1. the reaction MoOCl4* + B* → MoOCl3* + BCl* on Mo(321) precovered with 16.2 B per nm², 1.11 nm² cell: rev-vdW-DF2 (remark: this method missed its lab check on clean surfaces' barriers; it may split as it lands; the surface itself rearranges; the search may have missed a lower arrangement of the layer) activation energy E_a (reference: reactants adsorbed separately) 1.47 eV
2. Al3Nb [I4/mmm], Rh_Al defect, most favorable crystallographically distinct site: optB86b-vdW on r²SCAN geometries (remark: not checked against measurements) Rh impurity formation energy, referenced to bulk Rh and bulk Al 0.03 eV
3. wurtzite-type Zn0.67Mg0.33O containing Si at 4.17% of cation sites and charge-balancing cation vacancies at 4.17% of cation sites, zero stress, single Zn28Mg16Si2O48 SQS, homogeneous polarization switching via the nonpolar h-BN-like phase: DFT (r2SCAN) (remark: the same calculation in r2SCAN+rVV10 missed its lab check; real films switch at far lower fields) E_c (intrinsic, max. path slope, forward) 13.9 MV/cm, intrinsic switching field from the maximum slope of the energy path, backward 12.4 MV/cm
4. Ru-for-Ni substitution at the Σ7 [-111] (321) symmetrical tilt GB of NiAl (CsCl prototype), 1.09 solutes per nm² of boundary: RPBE (remark: not checked against measurements) lowest segregation energy relative to the same kind of site in bulk NiAl (negative if bound) -0.08 eV
5. α-cristobalite SiO2(101) with an F coverage of 4.9 nm⁻², etch step (*O)2SiF2 + Cl(g) → (*O)SiClF2 + *O• (Cl• breaking the Si-O back bond, from the Si side; once the site has reacted with 1 HF), surface unit cell of 1.63 nm²: RPBE//r²SCAN+rVV10 (remark: not checked against measurements; without the halogen atom's spin-orbit coupling) E_ads before reaction (negative = bound) 0.13 eV, E(product) − E(separated reactants) 0.84 eV
6. zinc-blende InP [F-43m], Be on In's site next to interstitial H, charge 0: DFT (r2SCAN) mean net Bader charge of 3 phosphorus atoms located 2.5 Å from the center of the defect (algebraically lower of 2 site types there) -1.13 e, q_Bader(P) for one atom 2.5 Å from the defect center (higher of 2 distinct values at this distance) -0.09 e, ⟨q_Bader⟩ over 3 In atoms at 4.0 Å from the defect centre 0.82 e, ⟨q_Bader⟩ over 4 In atoms at 4.1 Å from the defect centre 0.83 e, ⟨q_Bader⟩ over 3 In atoms at 4.5 Å from the defect centre 0.81 e
7. baddeleyite-type HfO2, Si_Hf–Sr_Hf pair, charge -1, spin 1/2, about C1 symmetry, nucleus: Hf with 7 O at 2.05 to 2.23 Å, 2.16 Å from the atom with the most spin: hybrid DFT (HSE06) (remark: this charge is never the stable one; the isotropic part lacks core polarization) ¹⁷⁷Hf isotropic hyperfine parameter a_iso -9.69 MHz, ¹⁷⁷Hf dipolar HFC A_dip (A∥ = A_iso + 2A_dip) -0.49 MHz
8. amorphous phase of In-Ga-Zn-O with 2:3:1 cation stoichiometry, O atom (bonded to 2 In, 1 Ga and 1 Zn at 1.89 to 2.24 Å), sample 4, generated by quenching, no defect introduced: DFT (r2SCAN) (remark: such values missed their lab check; a learned potential made the glass) ¹⁷O quadrupolar coupling constant C_Q 2.96 MHz, asymmetry parameter η of the electric field gradient tensor 0.89
9. clean (10-10) surface of β-Si3N4, C atom (bonded to 3 H and N; one of 8 alike) of intact adsorbed Hf(NMe2)4, surface concentration Γ = 0.76 nm⁻²: r²SCAN ΔSCF on r²SCAN+rVV10 geometries (remark: its lab check passed, but had no case like this; at best metastable, as a reacted form is lower; a bond of the surface opens) C 1s BE (vs. E_vac of the adsorbate-free surface, one-point calibration to experiment) 292.60 eV
10. MgZnO2(Pmc21):Ge_Mg 6.25%, 1.3×10²¹ cm⁻³, ordered alloy, neutral dopants in a periodic supercell, undoped r2SCAN lattice parameters, without SOC: HSE06 on r²SCAN geometries (remark: not checked against measurements; one dopant per cell can't show mixed charge states) no. of free carriers per dopant (host conduction or valence band) 0.00
11. substitutional Ta at the Al site 4.2 Å below the Al/Ru-terminated RuAl(110) surface: rev-vdW-DF2 h_Ta above the clean-surface top atomic plane -4.20 Å, Ta displacement from the ideal lattice site 0.01 Å, d_min(Ta–Ru) 2.62 Å, d_min(Ta–Al) 3.00 Å, net Bader charge of Ta 1.24 e, max. host atom displacement 0.08 Å
12. monoclinic ZrO2 [P2_1/c], Ni_Zr defect, charge +1, spin 1/2, about C1 symmetry, nucleus: O with 3 Zr at 2.05 to 2.19 Å, 2.83 Å from the atom with the most spin: r²SCAN on HSE06 geometries (remark: a lower, rearranged state exists) quadrupolar coupling constant χ of oxygen-17 0.91 MHz, integrated spin magnetization in the atom's Voronoi volume 0.038 electrons
13. outward diffusion of H at the Ru(10-10) surface, the most weakly bound atom of an adsorbed layer of 10.1 H atoms/nm² (7 per cell), with the others left on the surface, from its most stable site 2.15 to 4.3 Å deep to that up to 2.15 Å deep, no tunneling: BEEF-vdW + harmonic transition-state theory on rescaled rev-vdW-DF2 geometries and vibrations (remark: not checked against measurements; the saddle leads to a state with another adatom moved) log₁₀ rate constant (s⁻¹) at 200 °C 4.7, log₁₀ rate constant (s⁻¹) at 300 °C 6.2, log₁₀ rate constant (s⁻¹) at 400 °C 7.2
14. zinc-blende AlAs [F-43m], O_As–H_i pair, charge 0, atom: As with 4 Al at 2.47 to 2.50 Å, 3.8 Å from the defect: DFT (r2SCAN) As Bader charge q (ground state) -1.98 e, Bader charge difference Δq of As (defective minus pristine crystal) 0.01 e
15. bare NiSi(010), in the setting Pnma, whose b is the shortest axis, N atom (bonded to 2 C and Si, and to Si of the surface) of intact adsorbed SiH3(NEt2), coverage 0.89 per nm²: RPBE ΔSCF on r²SCAN+rVV10 geometries (remark: not checked against measurements; the thin slab distorts; the surface is metastable, as it has a lower form) core-level N 1s binding-energy shift (relative to N bonded to 2 C and Si in gaseous SiH3(NEt2), after adding the adsorbate-free surface's work function) 0.45 eV
16. amorphous oxide of In and Zn in the atomic ratio 2:1, In atom (bonded to 6 O; 3.67 Å from the defect) at interstitial H (charge -1; as a hydroxyl; nearest metals Zn at 2.3 Å, Zn at 2.4 Å, Zn at 2.7 Å, In at 2.7 Å and In at 3.0 Å): LAK on r²SCAN geometries (remark: such values missed their lab check, which had only other elements; a learned potential made the glass; it may ionize in a larger cell; metals trap two of the electrons, and in HSE06 such forms are almost never as stable as charge +1) ¹¹⁵In quadrupole coupling C_Q (eQV_zz/h) -327 MHz